According to LDA on r²SCAN+rVV10 geometries, a freestanding Hf₀.₅Zr₀.₅O₂ membrane with (110) faces and 12 cation layers, derived from the polar oIII polymorph (Pca2_1) (polar axis: c, ordering: alternate Hf and Zr planes, adsorbates: none) (remark: not checked against measurements) has an E_surf (mean of both faces) of 1.8 J/m², a relative energy with the bulk monoclinic (P21/c) phase set to zero of 386.0 meV per cation, a ΔE_bulk of the parent phase relative to the m-phase (P21/c) of 43.9 meV per cation and a magnitude of the vacuum potential step across the slab of 0.01 eV.

At the r²SCAN on HSE06 geometries level, Si on Hf's site in HfO2 (space group Pca21) (charge -1, spin 1/2, about C1 symmetry, nucleus: O with 1 Si at 1.68 Å and 2 Hf at 2.17 to 2.22 Å, 1.68 Å from the atom with the most spin) (remark: the electron may be partly the host's own; in a test radical the isotropic part was over 25% off the all-electron value) shows a ¹⁷O A_iso of -69.5 MHz and an electron–nuclear dipolar coupling constant T for ¹⁷O (A∥ = A_iso + 2T) of -10.5 MHz.

According to PBE0-D3(BJ)//ωB97X-D3(BJ), the electron-attachment-induced fragmentation of vapor-phase MoFCl₃ into MoCl₃⁻ and neutral F (remark: not checked against measurements) has a thermochemical onset at 0 K of 2.16 eV.

At the r2SCAN level, an O atom (bonded to 1 Ga and 3 Zn at 1.96 to 2.11 Å) in a-InGaZnO₄ (low density, 5.53 g/cc) (defect-free, melt-quenched sample 3) (remark: such values missed their lab check; a learned potential made the glass) shows a ¹⁷O quadrupolar coupling constant C_Q of 1.78 MHz and an EFG asymmetry parameter η of 0.68.

At the r2SCAN level, an O atom (bonded to 3 In; 2.93 Å from the defect) at an O vacancy (charge +2; the missing O was bonded to 2 In and 1 Ga; nearest metals Ga at 1.8 Å, In at 2.5 Å, In at 2.6 Å, In at 2.9 Å and In at 3.4 Å) in amorphous indium-gallium oxide (2:1 In:Ga) (remark: such values missed their lab check; a learned potential made the glass; includes a lasting rearrangement of the glass) shows a ¹⁷O quadrupolar coupling constant C_Q of -4.26 MHz and an EFG asymmetry parameter η of 0.86.

According to rev-vdW-DF2, NbSi₂(10-12)-Si surface carrying an atomic I adlayer (lateral cell area: 1.53 nm²) has a Φ at 0.7 adsorbates per nm² of 4.82 eV, a mean atoms-in-molecules (Bader) net charge per adsorbate at 0.7 per square nanometre of -0.40 e, a Φ at 2.6 adsorbates per nm² of 4.55 eV, a mean atoms-in-molecules (Bader) net charge per adsorbate at 2.6 per square nanometre of -0.40 e, a Φ at 3.9 adsorbates per nm² of 4.66 eV and a mean atoms-in-molecules (Bader) net charge per adsorbate at 3.9 per square nanometre of -0.40 e.

According to PBEsol ΔSCF on r²SCAN+rVV10 geometries, an O atom (in CO2; bonded to C, and to Si of the surface) of reacted CO2 (turned into C2H3O2 (with CH3 from the slab, on Si)) on a-SiO₂ (4.1 Si-CH₃/nm²) (at a coverage of 0.69/nm²) (remark: its lab check passed, but had no case like this; one small patch, and a learned potential made the glass; other products may be lower) has an O 1s core-level binding energy (CLBE, from the surface's pre-adsorption vacuum level, aligned to one measured peak) of 537.89 eV and an O 1s chemical shift referenced to the substrate's own O 1s line of 0.59 eV.

At the PBEsol ΔSCF on r²SCAN+rVV10 geometries level, a C atom (in CF; bonded to F, and to Ru of the surface) of reacted CF3 (split into CF (on Ru) and 2 × F (on Al and Ru)) on clean (110)-oriented RuAl surface (at a coverage of 1.00/nm²) (remark: not checked against measurements; other products may be lower) shows a C 1s binding energy shift relative to C bonded to 4 H in gas-phase CH₄, with the work function of the adsorbate-free surface added of 0.02 eV.